First-principles data

Crystal	Case	Functional	Remark	Result
Mo((CH3)3CN) adsorbed on Mo(110) precovered with 10.7 O per nm²	1.12 nm² cell	RPBE//rev-vdW-DF2	the same calculation in rev-vdW-DF2 missed its lab check on clean surfaces; the layer rearranges into a higher form than its reference, and a lower one may exist; the layer has a lower arrangement that the search missed	E_form using solid Mo and CH4, NH3 and H2 gases as references 5.02 eV
Ru(C2H5)Cp(CO) adsorbed on Ru(10-11)	-	r2SCAN+rVV10//rev-vdW-DF2	the same calculation in rev-vdW-DF2 missed its lab check; a bond is so stretched that an adsorbate may be little more than its pieces	E_form using solid Ru and CH4, H2O and H2 gases as references 6.39 eV